Formula, Space group, Theory, C44 [GPa], Voigt-Reuss-Hill Poisson ratio ν_VRH, Longitudinal sound velocity vl (polycrystalline) [km s⁻¹], Transverse sound velocity vt of the polycrystalline aggregate [km s⁻¹], Debye temperature (elastic) [K]
tetragonal Al2MgO6Ti, "P4/mmm, no. 123", MACE-MPA-0 (machine-learned potential), 106.8, 0.252, 9.436, 5.434, 846.6